Calculations on GdYAg2O4 (space group P-3m1) with HSE06 yield a theoretical band gap of 3.85 eV. With r²SCAN, we obtain for Sr2NiIrZn6 (space group R-3m, no. 166) a resistivity times mean free path along worst axis of 28.2 ×10⁻¹⁶ Ω m². With r2SCAN+U+rVV10, we obtain for RbTl2TiI6 (space group P1, no. 1) a net magnetic moment of 0.10 μB per atom. With r2SCAN with spin–orbit coupling, we obtain for Na2SrZn2O4 (space group C2/m, no. 12) a r2SCAN gap with the coupling of 2.23 eV. Calculations on Fe5Al2 (space group R-3m, no. 166) with r²SCAN yield an electrons per atom (filled shells, Fe 3d) of 6.8, a band centre from the Fermi level (filled shells, Fe 3d) of -2.52 eV, an electrons per atom (filled shells, Al 3p) of 2.7 and a band centre from the Fermi level (filled shells, Al 3p) of -3.79 eV. With r²SCAN, we obtain for Cs2AcPuO6 (space group Fm-3m) a net magnetic moment of 0.00 μB per atom. Calculations on Ta4CoCu (space group P4/mcc, no. 124) with r²SCAN yield an electrons per atom (filled shells, Ta 5d) of 4.1, a band centre from the Fermi level (filled shells, Ta 5d) of -2.13 eV, an electrons per atom (filled shells, Co 3d) of 7.8, a band centre from the Fermi level (filled shells, Co 3d) of -2.30 eV, an electrons per atom (filled shells, Cu 3d) of 9.5 and a band centre from the Fermi level (filled shells, Cu 3d) of -3.95 eV. Calculations on He2CaZrF6 (space group Fm-3m) with r2SCAN shifted to the HSE06 gap yield an onset of direct absorption at 10 per μm of 9.72 eV, a direct absorption at 589 nm of 0.00 per μm and an efficiency of an ideal solar cell 0.5 μm thick by direct absorption of 0.0 %. Calculations on BaYCuCoO5 (space group P4/nmm, no. 129) with r2SCAN+U yield a distance to the next valence band of its spin of 0.00 eV. With r²SCAN, we obtain for Ca2Ir2Ge2C (space group C2/m, no. 12) a reflectance (450 nm) of 42 %, a reflectance (550 nm) of 39 %, a reflectance (633 nm) of 41 % and a reflectance (650 nm) of 41 %. Calculations on KNa2BiBr6 (space group R3, no. 146) with HSE06 yield a theoretical band gap of 4.49 eV. Calculations on the 119Sn Mössbauer parameters of Mn2VSn (space group Fm-3m, no. 225) with r²SCAN yield an isomer shift against CaSnO3 or SnO2 (Sn) of 1.32 mm/s and a quadrupole splitting (Sn) of 0.00 mm/s. With r²SCAN, we obtain for CaAl2 (space group P63/mmc) a width of hyperbolic range of 0.11 eV and a mean interband ε2 from 800 to 2500 nm of 15. Calculations on Zn3MnCr8Se16 (space group R3m, no. 160) with r²SCAN yield an elastic constant (C11) of 129 GPa, an elastic constant (C12) of 54.3 GPa, an elastic constant (C13) of 49.0 GPa, an elastic constant (C33) of 134 GPa, an elastic constant (C44) of 31.8 GPa and an elastic constant (C14) of -7.6 GPa. Calculations on Ti2Ta8Ru (space group C2/m, no. 12) with r²SCAN yield a resistivity times mean free path along worst axis of 11.7 ×10⁻¹⁶ Ω m². Calculations on ZnP2S6 (space group C2/c, no. 15) with r²SCAN yield an elastic constant (C44) of 22.8 GPa, an elastic constant (C55) of 23.1 GPa, an elastic constant (C66) of 30.2 GPa, an elastic constant (C15) of 9.6 GPa, an elastic constant (C25) of 1.7 GPa and an elastic constant (C35) of -2.4 GPa.